[DD-RSH-CAM] zinc-blende GaSb (space group F-43m), interstitial Ru: shortest Ru–Ga separation, defect charge 0 = 2.63 angstrom